Calculated properties

The neutral point defect V_La (next to 3 Au, 1 La and 12 Ni) in La₃Ni₈Au [Cm] (36 atoms/cell) was studied in hybrid DFT (HSE06) (remark: doubtful: a label or description may not fit the structure that was computed), where its density of states within about 0.4 eV of the Fermi energy equals 0.472 states/eV per atom. Within DFT-LDA, a nanosheet of TaW₂SnS₈ [Cm] (1L nanosheet) is found to have a density of states within about 0.2 eV of the Fermi energy of 0.378 states/eV per atom.